Calculated properties

According to TASK, a two-dimensional crystal of MnSnSe4 [P2/m] (2L) (remark: doubtful: the gap is so narrow that the bands may be crossed or inverted) has a theoretical electronic band gap of 0.1 eV.

At the PBEsol level, RuPd3Ge4 [Pm] shows a theoretical electronic band gap of 0.0 eV.

Measurements on Cu2CdSnS4 (I-42m) find a band gap of 1.41 eV. According to HSE06, copper cadmium tin sulfide [Fmm2] has a theoretical electronic band gap of 1.2 eV.

At the HSE06 level, the (11-20) surface of K6O2Se [P-31m] (6.9 Å film) shows a theoretical electronic band gap of 1.7 eV.